Computed values

| crystal | symmetry | functional | result |
|---|---|---|---|
| Pd3Ge4 | R-3m | DFT-r2SCAN | Pd 4d PDOS at EF (states/eV/Pd atom) 0.23; Ge 4s PDOS at EF (states/eV/Ge atom) 0.083; Ge 4p PDOS at EF (states/eV/Ge atom) 0.35 |
| C6H6N4O4 | P-1 | DFT-HSE06 | calculated band gap 2.37 eV |